amorphous InGaZnO4, O atom (bonded to 1 In and 2 Ga; 3.65 Å from the defect) at an O vacancy holding one H (charge +1; as H on metal; the missing O was bonded to 1 In, 2 Ga and 1 Zn; nearest metals Ga at 1.9 Å, Zn at 2.1 Å, In at 2.3 Å, Ga at 2.5 Å and Ga at 2.9 Å) by r2SCAN meta-GGA (remark: not checked against measurements; a learned potential made the glass; without the cell's charged background, about 0.2 eV higher per unit of positive charge; with the core hole its sign may differ) => initial-state O 1s binding-energy shift (relative to its element's mean in the defect-free film) 0.18 eV, initial-state O 1s binding-energy shift (relative to the same atom without the defect) 0.01 eV
clean ruthenium (0001) surface, reaction HfI4 → HfI3* + I* at a full inhibitor layer of aniline (bound by aniline → C6H6N* + ½ H2; 1.9 per nm²), 1.57 nm² cell, gas at 10 Pa by transition-state theory on rev-vdW-DF2//r2SCAN+rVV10 (remark: not checked against measurements; an unconfirmed saddle; the inhibitors move aside, over an unknown barrier; with estimated vibrations) => log10 of the net rate per site in s⁻¹, ignoring competing reactions (150 °C) 4.0, log10 of the net rate per site in s⁻¹, ignoring competing reactions (250 °C) 3.9, log10 of the net rate per site in s⁻¹, ignoring competing reactions (350 °C) 3.9
hydrolytic scission of the Si–N linkage of Si(NH2)3-NH2, a molecular model of silicon nitride, facilitated by F⁻ in aqueous medium, 3 further explicit waters, etchant at 1 mol/L, associative path by r2SCAN-D4/SMD//B3LYP-D4 (remark: this method missed its lab check) => Gibbs energy of the reactant complex relative to the separated reactants (25 °C) 13.8 kJ/mol, Gibbs energy of the first transition state relative to the separated reactants (Si-O forms, 25 °C) 80.7 kJ/mol, Gibbs energy of the intermediate relative to the separated reactants (adduct, 25 °C) 1.9 kJ/mol, Gibbs energy of the second transition state relative to the separated reactants (Si-N breaks, 25 °C) 15.6 kJ/mol, Gibbs energy of the product complex relative to the separated reactants (25 °C) -33.5 kJ/mol
bare bixbyite In2O3(111), C atom (in C2H5S; bonded to 3 H and C) of reacted EtSH (split into C2H5S (on In) and H (on O)), coverage 0.56 per nm² by r2SCAN ΔSCF on r2SCAN+rVV10 geometries (remark: its lab check passed, but had no case like this; other products may be lower) => core-level C 1s binding energy (from the vacuum level of the adsorbate-free surface, calibrated to one measured line) 290.11 eV
YZn5 in P6/mmm, r2SCAN structure by r2SCAN + Boltzmann transport with a constant mean free path (remark: this method missed its lab check) => ordinary weak-field Hall coefficient at 295 K (negative if electron-like) (field along a) 1.94 ×10⁻¹⁰ m³/C, ordinary weak-field Hall coefficient at 295 K (negative if electron-like) (field along c) 2.28 ×10⁻¹⁰ m³/C, ordinary weak-field Hall coefficient at 295 K (negative if electron-like) (averaged over directions) 2.05 ×10⁻¹⁰ m³/C
hydroxylated alpha-Al2O3 (0001) surface with 15.3 bridging OH groups per square nanometre, reaction O-H* + ZrCp(NMe2)3 → O-Zr(C5H5)(NMe2)2* + HNMe2 (first ligand exchange), 1.37 nm² cell by r2SCAN+rVV10 => length of the new Zr-O bond in the product 1.99 Å
one F atom replacing one O atom in amorphous In-Zn oxide (In:Zn atomic ratio 2:1), at an O site originally bonded to In at 2.07 Å, In at 2.15 Å, In at 2.23 Å, In at 2.52 Å, Fermi level at the conduction band minimum, against ½F2 and ½O2 by HSE06 (relaxed in HSE06) (remark: a learned potential made the glass; not checked against measurements; one site in one model; the ion has left its site, so it's more like an interstitial near a neutral vacancy) => formation energy (charge -1) 0.57 eV
OH-terminated amorphous HfO2 (6.7 OH nm⁻²), reaction O-[C6H11]* + Hf(NMe2)4 → O-Hf(NMe2)3* + [C6H11]NMe2 (Hf(NMe2)4 = tetrakis(dimethylamido)hafnium) at a full inhibitor layer of 3-hexyne (bound by hexyne + H* → C6H11*; 2.5 per nm²), 1.19 nm² cell by optB88-vdW//r2SCAN+rVV10 (remark: not checked against measurements; an unconfirmed saddle; one patch of a glass that a learned potential made) => transition-state energy (relative to the separated reactants) 0.42 eV, activation barrier (from the adsorbed state) 1.44 eV
3C-carborundum in No. 216, tellurium replacing carbon, charge +2, no free-carrier scattering, 1e20 defects/cm³ by r2SCAN + T-matrix and Boltzmann transport (remark: this method missed its lab check on dopants that give free carriers; the defect's scattering is probably a little low; may not be converged in the phonon mesh) => reduction of the lattice thermal conductivity at 300 K 65 %, added thermal resistivity at 300 K 3.7 m K/kW
clean molybdenum (110) surface, bis(acetylacetonato)dioxomolybdenum adsorbed on a full inhibitor layer of acetylacetone (enol) (bound by Hacac → C5H7O2* + ½ H2; 3.3 per nm²), less one molecule per cell,, 1.54 nm² cell by transition-state theory on rev-vdW-DF2//r2SCAN+rVV10 (remark: not checked against measurements; the inhibitors move aside, over an unknown barrier; with estimated vibrations) => Arrhenius activation energy of molecular desorption (250 °C) 2.25 eV, log10 of the rate constant of molecular desorption in s⁻¹ (150 °C) -4.7, log10 of the rate constant of molecular desorption in s⁻¹ (250 °C) 0.5, log10 of the rate constant of molecular desorption in s⁻¹ (350 °C) 4.0
zinc-blende AlP in F-43m, interstitial Fe, with the pure elements as reservoirs by r2SCAN with HSE06 band edges (remark: a lower state may be missing; not checked against measurements) => formation energy with Fermi level in mid gap 1.78 eV, most stable charge with Fermi level in mid gap 1 e
4-formula-unit SrTiO3 perovskite supercell with 1 Sc substituted for Ti and 1 F for O, lowest arrangement found, stress-free, space group P1, pseudocubic axes a ≤ b ≤ c by PBEsol on r2SCAN+rVV10 geometries (remark: not checked against measurements) => mean Born effective charge of Sc along a 5.08 e, mean Born effective charge of Sc along b 3.92 e, mean Born effective charge of Sc along c 5.39 e, mean Born effective charge of O along a -3.08 e, mean Born effective charge of O along b -2.71 e, mean Born effective charge of O along c -3.04 e
otherwise H-covered Ge(001)-2×1, strained by −1.5% in its plane, reaction Cl* + H* → HCl(g) (recombinative desorption; both atoms leave one Ge atom) with both atoms from the first of two neighbouring top atoms that aren't dimerised (GeH-Cl and GeH-H), 2.48 nm² cell by r2SCAN+rVV10 => H-Cl distance at the transition state (a bond that the reaction forms) 1.58 Å, Ge-H distance at the transition state (a bond that the reaction breaks) 1.70 Å, Ge-Cl distance at the transition state (a bond that the reaction breaks) 2.68 Å, lower bound on the transition state's imaginary frequency 685 cm-1
gas-phase reaction InFCl2 → InFCl + Cl by a collision-limit estimate on ωB97M(2)//PBE0-D3(BJ) (remark: not checked against measurements) => log10 of an upper bound on the high-pressure rate constant in s⁻¹ (200 °C) -22.3, log10 of an upper bound on the high-pressure rate constant in s⁻¹ (300 °C) -15.4, log10 of an upper bound on the high-pressure rate constant in s⁻¹ (400 °C) -10.6
gas-phase reaction Cu(hfac)2(OH2) → Cu(hfac)2 + H2O, hfac: hexafluoroacetylacetonato by a collision-limit estimate on PBE0-D3(BJ) (remark: not checked against measurements; at the collision or kT/h limit) => log10 of an upper bound on the high-pressure rate constant in s⁻¹ (400 °C) 13.1
B4C (tetraboron carbide) in No. 8, arsenic replacing carbon, on the 2a site with 6 B neighbours at a mean 1.74 Å, with the pure elements as reservoirs by rev-vdW-DF2 with HSE06 band edges (remark: not converged with the cell's size; not checked against measurements) => formation energy with Fermi level in mid gap 3.23 eV, most stable charge with Fermi level in mid gap 1 e
the gas-phase dissociation AlH(PH3) → AlH + PH3 by B2GP-PLYP-D3(BJ)//ωB97X-D3(BJ) (remark: not checked against measurements) => bond dissociation energy at 0 K 0.25 eV
[Hf(HO2)(O2)(OH)3(H2O)]2− in water, distorted pentagonal bipyramidal, singlet, ligand bound by 3 O, protonated at O; ligand, in any protonation state: peroxide by B3LYP-D4/C-PCM with no outer waters => O-H bond length of the most positive H 0.970 Å, zero-point energy 216.7 kJ/mol, coordination number of Hf 7
gas-phase reaction GeCl3(NH2) → GeCl3 + NH2 by a collision-limit estimate on r2SCAN-D4//PBE0-D3(BJ) (remark: not checked against measurements) => log10 of an upper bound on the high-pressure rate constant in s⁻¹ (200 °C) -17.5, log10 of an upper bound on the high-pressure rate constant in s⁻¹ (300 °C) -11.3, log10 of an upper bound on the high-pressure rate constant in s⁻¹ (400 °C) -7.0
polar orthorhombic ZrO2 (space group 29) with cation-site Yb at 6.25% and compensating O vacancies on 1.56% of the O sublattice, stress-free, one quasi-random Zr30Yb2O63 cell, uniform polarization reversal with oxygen crossing the cation planes, through Pbcm by DFT-LDA (remark: not checked against measurements) => switching barrier 136.1 meV per formula unit, energy of the reversed state relative to the start, with the dopants left in place 1.9 meV per formula unit, spontaneous polarization (half the charge switched along c) 66.6 μC/cm²
H_i in a-In-Zn-O (In:Zn = 5:1), charge +1, as a hydroxyl whose O is bonded to In at 2.16 Å, In at 2.25 Å, with the next O 1.88 Å from H by r2SCAN meta-GGA (remark: a learned potential made the glass; this method's wavenumbers just missed their lab check) => harmonic O-H stretch wavenumber 3434 cm-1, O-H bond length 0.981 Å, Bader charge of H 0.58 e
β-Si3N4(10-10) with 4.5 NH2 and 4.5 NH per nm², reaction N-H* + Hf(NMe2)4 → N-Hf(NMe2)3* + HNMe2 (first ligand exchange), 1.32 nm² cell by ωB97M-V//r2SCAN+rVV10 (remark: r2SCAN+rVV10 missed its lab check on barriers) => activation barrier (from the adsorbed state) 0.42 eV, transition-state energy (relative to the separated reactants) -0.87 eV, reverse barrier (from the adsorbed products) 0.86 eV, overall barrier (largest rise from any state to a later one, desorption included) 0.80 eV
(0001) face of wurtzite-structure ZnO after hydroxylation, carrying 5.6 OH bridges per nm², surface O atom (bonded to 2 Zn, and to Ga of the adsorbate; 0.2 Å above the adsorbate-free surface's top heavy atom) beside the adsorbed product of the step O-GaEt2* + H2O → O-GaEt(OH)* + C2H6 (earlier: GaEt3 binds at O-H and loses Et as C2H6), coverage 0.92 per nm² by r2SCAN ΔSCF on r2SCAN+rVV10 geometries (remark: its lab check passed, but had no case like this; the slab has an unscreened polarization field; the product may have lower forms) => final-state (screening) part of the O 1s shift (relative to the substrate's own line) 0.19 eV
a-In-Ga-Zn-O (In:Ga:Zn = 1:3:2) containing an H_i defect, 168-atom sample no. 2 by DD-PBE0 + transition-state theory with r2SCAN prefactors (remark: a learned potential made the glass; the activation energy is too high, to judge by measurements) => log10 of the defect's diffusivity in cm²/s (at 100 °C, Fermi level at the conduction band minimum, with trapping at charge -1) -19.7, log10 of the defect's diffusivity in cm²/s (at 200 °C, Fermi level at the conduction band minimum, with trapping at charge -1) -15.7, log10 of the defect's diffusivity in cm²/s (at 300 °C, Fermi level at the conduction band minimum, with trapping at charge -1) -13.1, log10 of the defect's diffusivity in cm²/s (at 400 °C, Fermi level at the conduction band minimum, with trapping at charge -1) -11.3